Computed values

| crystal | symmetry | system | theory | remark | result |
|---|---|---|---|---|---|
| a-InGaZnO (In:Ga:Zn = 1:1:4) | - | In atom (bonded to 5 O and 1 H; to 5 O without the defect; 2.21 Å from the defect) at interstitial H (charge -1; as H on metal; nearest metals Ga at 1.6 Å, In at 2.2 Å, Zn at 2.5 Å, In at 3.4 Å and Ga at 3.5 Å) | HSE06 on r2SCAN geometries | such values missed their lab check, which had only other elements; a learned potential made the glass; usually not the lowest form at this charge; includes a lasting rearrangement of the glass | quadrupole coupling constant C_Q of ¹¹⁵In -216 MHz |
| amorphous indium-zinc oxide (1:5 In:Zn) | - | O atom (neighbours Zn at 1.93 Å (which has 4 O), In at 2.09 Å (5 O), In at 2.13 Å (4 O), Zn at 2.35 Å (5 O); 3.63 Å from the defect) at an O vacancy holding one H (charge 0; as H on metal; the missing O was bonded to 2 In and 1 Zn; nearest metals In at 2.3 Å, Zn at 2.5 Å, Zn at 2.6 Å, In at 2.7 Å and In at 2.8 Å) | r2SCAN meta-GGA | not checked against measurements; a learned potential made the glass; the structure isn't a minimum in HSE06; this form is never the stable one in HSE06 | isotropic component of the ¹⁷O hyperfine tensor -41.0 MHz; smallest-magnitude ¹⁷O A-tensor principal component -31.2 MHz; ¹⁷O HFC tensor principal value of intermediate magnitude -31.4 MHz; ¹⁷O hyperfine tensor eigenvalue of greatest magnitude -60.3 MHz |
| gaseous Ge(OH)(dmap) | - | name: (1-dimethylamino-2-propoxo)(hydroxo)germanium | ωB97X-D3(BJ) | - | zero-point vibrational energy 5.127 eV |
| Rh | #225 | (7 -1 1) face, vicinal to (100), no surface reconstruction | RPBE on rescaled PBEsol geometries | not checked against measurements | surface energy σ 2.21 J/m^2 |
| ligand dissociation step Al(N(CH3)2)2L* → Al(N(CH3)2)L* + N(CH3)2* (L = N,N'-dimethylacetamidinate) on Al/Co-terminated CoAl(110) | - | Me-amd: N,N'-dimethylacetamidinate | optB88-vdW//rev-vdW-DF2 | this method puts whole depositions too far uphill | energy change of the surface reaction, each species adsorbed on its own -0.63 eV |
| oxygen vacancy (V_O) in low-density amorphous InGaZnO4 (ρ = 5.53 g/cm³) | - | E_F − E_CBM = 0, Δμ = 0 with respect to ½O2 | HSE06 (relaxed in HSE06) | a learned potential made the glass; not checked against measurements | std. dev. over samples of E_f at the most stable site, charge +2 0.16 eV; std. dev. over samples of E_f at the most stable site, charge 0 0.17 eV |
| Ru at the Σ3 (111)[1-10] symmetric tilt grain boundary of bcc Mo | - | solute concentration at the boundary of 1 atom/0.69 nm² | DFT (PBEsol) | the same calculation in r2SCAN missed its lab check | lowest segregation energy, referenced to a substitutional site in bulk Mo (negative values favour segregation) -1.12 eV |
| cubic TeZn | - | H at an interstitial site, most stable configuration of each charge state | HSE06 hybrid DFT | not checked against measurements | Ω_rel for q = +1 with E_F at the valence-band maximum 19.1 Å^3; relaxation volume in charge state +1 with the Fermi level at the conduction band minimum 36.6 Å^3; biaxial strain coefficient of the formation energy ((001) plane, tensile strain positive) in charge state +1, Fermi energy at the valence-band maximum -53 meV/%; rate of change of the formation energy with uniaxial-stress tensile strain along [110], q = +1, Fermi energy at the valence band edge, lowest value over orientations -33 meV/%; maximum strain derivative of the defect formation energy over orientations, uniaxial tension along [110], charge state +1, Fermi level at the VBM -19 meV/% |
| a free-standing (101) film of 7 cation layers cut from monoclinic (P21/c) ZrO2 | - | bare | r2SCAN+rVV10 | not checked against measurements | effective co-ordination number of cation layer 1, counting inwards from each face and averaging the two 4.8; effective co-ordination number of cation layer 2, counting inwards from each face and averaging the two 5.9; effective co-ordination number of cation layer 3, counting inwards from each face and averaging the two 6.7; effective co-ordination number of cation layer 4, counting inwards from each face and averaging the two 6.5 |
| OH-terminated α-cristobalite SiO2(101) bearing 4.9 single Si–OH groups per square nanometer | - | O atom (in CH4AlO; bonded to H and Al; accepting an H bond from O) of the adsorbed product of the step O-AlMe2* + H2O → O-AlMe(OH)* + CH4 (earlier: AlMe3 monomer binds at O-H and loses Me as CH4), surface coverage 0.61 nm⁻² | r2SCAN on r2SCAN+rVV10 geometries | the product may have lower forms | ground-state QTAIM charge of O -1.45 e; Bader charge on O in the core-hole state, including the charge of the hole -0.82 e; ΔN_Bader of the adsorbate (core-hole state minus ground state, overestimates charge transfer) 0.12 |
| Au | #225 | suspended 1.56 nm diameter [100]-oriented nanowire, periodic cell containing 45 atoms | r2SCAN meta-GGA | - | fractional coordination loss 1 − ⟨Z⟩/Z_bulk of the ideal cut (neighbors within 3.5 Å) 19 %; fraction of undercoordinated atoms in the ideal bulk-cut structure 53 % |
| OH-terminated 4H-SiC(0001) (one OH per surface Si atom) | - | reaction OH* + BuSH → SBu* + H2O (BuSH = butanethiol), 10 Pa gas pressure, 0.98 nm² cell | transition-state theory on HSE06-D3(BJ)//r2SCAN+rVV10 | r2SCAN+rVV10 missed its lab check on sticking probabilities; a higher saddle may lie on the way; on the hexagonally stacked one of this polytype's two terraces | log10 of the site-normalized net reaction rate in s⁻¹ at 150 °C, with competing channels neglected -34.6; log10 of the site-normalized net reaction rate in s⁻¹ at 250 °C, with competing channels neglected -28.4; log10 of the site-normalized net reaction rate in s⁻¹ at 350 °C, with competing channels neglected -24.3; log10 of the site-normalized net reaction rate in s⁻¹ at 450 °C, with competing channels neglected -21.2 |
| wurtzite GaN | - | Sn-for-Ga substitution, q = +1 | DFT (PBEsol) | - | d(Sn–N) for the 3 closest N atoms 2.04 Å; spring constant along the Sn–N axis for each of the 3 nearest N atoms 12.4 eV/Å²; d(Sn–N) for the 4th nearest N atom 2.05 Å; bond-stretching force constant k between Sn and its 4th closest N atom 11.5 eV/Å² |
| atomic chlorine on the bare InP(110) surface | - | coverage of 0.68 nm⁻² | r2SCAN+rVV10 | this method missed its lab check | adsorbate binding energy E_b (more negative = stronger binding) -2.53 eV; E_ad referenced to 0.5 Cl2 -1.22 eV |
| W at the Σ9 (221)[1-10] symmetric tilt grain boundary in fcc Cu | - | substituting for Cu, 2.61 solute atoms per nm² | LAK + Landauer transport | the same calculation in r2SCAN missed its lab check on pure metals' clean boundaries; may not be converged | increase in resistance-area product over the clean boundary 1.06 fΩ m²; area-normalized resistance 1.31 fΩ m²; R̄ 59.9 %; areal Landauer conductance 0.4569 ×10¹⁵ S/m² |
| superlattice of alternating (111) layers of perovskite SrTiO3 and SrSnO3 | - | 2 and 2 cation planes in turn, stress-free, space group Pc, pseudocubic axes a ≤ b ≤ c | PBEsol on r2SCAN+rVV10 geometries | this method missed its lab check | high-frequency dielectric constant along a 5.09; clamped-ion permittivity along the b axis 5.12; cc component of the high-frequency dielectric tensor ε_∞ 5.12 |
| amorphous indium-gallium oxide (3:1 In:Ga) | - | O atom (bonded to 1 In and 2 Ga; to 2 In and 2 Ga without the defect; 2.85 Å from the defect) at interstitial H (charge -1; as H on metal; nearest metals Ga at 1.5 Å, In at 2.3 Å, In at 2.5 Å, In at 3.3 Å and Ga at 3.4 Å) | LAK on r2SCAN geometries | such values missed their lab check; a learned potential made the glass; usually not the lowest form at this charge; includes a lasting rearrangement of the glass | ¹⁷O NMR quadrupolar coupling parameter C_Q 4.22 MHz |
| an isolated pair of neutral Li and Cl atoms | - | lowest electronic state found, classical scattering by the repulsive part of the potential, by centre-of-mass energy | scalar-relativistic MP2 | not checked against measurements; less sure, as one determinant describes the pair poorly | σ_MT(E = 3000 eV) 0.0815 Å² |
| wurtzite-type AlN with zinc substituted on 25% and tantalum on 12.5% of the cation sites | - | relaxed lattice parameters and positions (zero stress), one Al30Zn12Ta6N48 SQS, no configurational averaging | HSE06 hybrid DFT | not checked against measurements | lattice parameter a 3.195 Å; lattice constant c 5.079 Å |
| polar orthorhombic (Pca21) Hf0.5Zr0.5O2 with Y on 12.5% of the cation sites and compensating vacancies on 3.12% of the O sites | - | stress-free, one quasi-random Hf14Zr14Y4O62 cell, single domain, axis 1 the long one and 3 along the polarization as counted from fluorite | DFT-LDA | not checked against measurements | C11 350 GPa; C22 394 GPa; C33 396 GPa; C23 143 GPa; C13 132 GPa; C12 159 GPa |
| Si2Ti | #70 | suspended 0.95 nm diameter [100]-oriented nanowire, a < b < c setting, 24 atoms per wire unit cell, composition Ti8Si16 | RPBE on rescaled r2SCAN geometries | not checked against measurements; partly reconstructed from the ideal cut | per-atom excess energy E_exc vs. bulk (0 K) 0.637 eV/atom; energy relative to bulk, normalised to the nominal surface area (T = 0 K) 1.69 J/m^2 |
| gaseous FeF(CO)4 | - | name: tetracarbonylfluoroiron | binary-encounter-Bethe (BEB) theory on Hartree-Fock orbitals with an ωB97M-V threshold | not checked against measurements; its ionization threshold is unsure; Hartree-Fock's electronic state may differ from DFT's | total electron-impact ionization cross section Q_ion(70 eV) 12.3 Å²; total electron-impact ionization cross section Q_ion(100 eV) 13.2 Å²; total electron-impact ionization cross section Q_ion(200 eV) 12.0 Å²; total electron-impact ionization cross section Q_ion(500 eV) 7.92 Å²; total electron-impact ionization cross section Q_ion(1000 eV) 5.04 Å² |
| Ru(dmbd) adsorbed on Al-terminated RuAl(100) | - | dmbd: 2,3-dimethylbutadiene | rev-vdW-DF2 | - | shortest adsorbate-to-substrate Ru–Al bond distance 2.42 Å; shortest ruthenium-ruthenium bond from adsorbate to surface 2.83 Å; longest Ru-C bond length in the adsorbate 2.21 Å; max. C-C bond length (adsorbate) 1.51 Å |
| Ru(0001)-(2×2) with 0.25 ML of O in hcp sites | - | Cl atom (bonded to Ti, and to 3 Ru of the surface) of intact adsorbed TiCl4, surface coverage 0.99 nm⁻² | r2SCAN+rVV10 | partly dissociated, with a bond stretched by over 18%; at best metastable, as a reacted form is lower; a bond of the surface opens | length of the Cl–Ti bond 2.71 Å; shortest Cl(adsorbate)–Ru(surface) bond length 2.45 Å; maximum Cl–Ru bond distance to the substrate 2.70 Å; height relative to the topmost heavy atom of the surface before adsorption 0.9 Å |
| aqueous conversion of [ZnF3(H2O)2]⁻ (trigonal bipyramidal, singlet) to [ZnF3(H2O)]⁻ (tetrahedral, singlet) | - | balancing H2O in the liquid state | ωB97M-V/SMD//B3LYP-D4 with no outer waters | not checked against measurements | standard Gibbs free energy change at 25 °C -10.2 kJ/mol |
| the aqueous equilibrium [Pb(H2O)6]²⁺ + C2H7NO ⇌ [Pb(C2H7NO)(H2O)4]²⁺ + 2 H2O | - | ligand, in any protonation state: ethanolamine | ωB97M-V/C-PCM//B3LYP-D4 with no outer waters | the same calculation in ωB97M-V/SMD missed its lab check | log10 of the complex formation constant at 25 °C 8.7 |
| ordered Hf0.5Zr0.5O2 | #7 | Br at an interstitial site, atomically ordered alloy, minimum-energy site along the migration pathway | HSE06 hybrid DFT | a rival form or path lies close; not checked against measurements | Ω_rel for q = +1 with E_F at the valence-band maximum 19.0 Å^3; relaxation volume in charge state +1 with the Fermi level at the conduction band minimum 20.8 Å^3 |
| B3 AlSb | - | O-for-Sb substitution, q = -1, O relaxed off-site, no electron–phonon scattering | PBEsol (partly with r2SCAN force constants) + T-matrix and Boltzmann transport | the same calculation in r2SCAN missed its lab check on dopants that give free carriers; the defect's scattering is probably a little low | 300 K lattice thermal conductivity at a defect density of 1E17 cm-3 40.5 W/mK; phonon heat conductivity for 1 × 10¹⁸ defects per cubic centimetre at 300 K 38.6 W/mK; κ_L at 300 K with 1 × 10¹⁹ defects/cm³ 28.0 W/mK; phononic thermal conductivity at 300 K with 1 × 10²⁰ defects per cubic centimeter 11.6 W/mK |
| Si-I | - | defect pair of substitutional Al and Cr at an interstitial site, charge +1, spin 2, about Cs symmetry, nucleus: Si with 4 Si at 2.33 to 2.36 Å, 4.88 Å from the atom with the most spin | DD-PBE0 on HSE06 geometries | - | integrated spin magnetization in the atom's Voronoi volume 0.021 electrons |
| BPSG with an atomic ratio B:P:Si = 3:2:14 (modeled as Si28B6P4O75) | - | reaction P=O + H2O → P(OH)-OH of one molecule with one P=O bond, at one 1.46 Å bond picked for a low product, with the attacked P bonded to 4 O, and the double bond's O to 1 P | r2SCAN on r2SCAN+rVV10 geometries | the same calculation in r2SCAN+rVV10 missed its lab check on reaction energies; the glass is a bond-switching model; other bonds change too | reaction energy relative to the gas-phase molecule and the pristine glass (negative = exothermic) -0.64 eV |
| substrate-free HfO2 film with a thickness of 6 cation layers, cut parallel to the (101) plane of the polar Pca21 crystal | - | polar axis: c, supercell: 1×2, negative-to-positive face transfer: 1 O²⁻ per 73 Å² | HSE06 on r2SCAN+rVV10 geometries | not checked against measurements; the k-mesh can miss a band edge | electron affinity of the P+ face measured from the bulk E_C 1.68 eV; EA (bulk band edge, negative polar face) 1.37 eV |
| layered hexagonal AlN co-doped with 4.17 cat% Sr and 4.17 cat% Sn, held flat | - | relaxed lattice parameters and positions (zero stress), one Al44Sr2Sn2N48 SQS, no configurational averaging | DFT (PBEsol) | not checked against measurements | lattice parameter a 3.353 Å; lattice constant c 4.255 Å |